Simulation summary

HSE03 gives rhombohedral Sc₂LiCuO₄ (R3̄m) (1 + 1 superlattice) a computed band gap of 3.39 eV.